First-principles data

[r2SCAN] interstitial O at the (101) twin boundary in C54 TiSi2, 2.49 solute atoms per nm², with a the shortest axis and c the longest: nearest-neighbor O-Si distance (shortest) = 1.65 angstrom, net atomic charge of the O solute from Bader analysis = -1.77 e, solute-induced expansion normal to the boundary (relative to the clean boundary) = 0.16 angstrom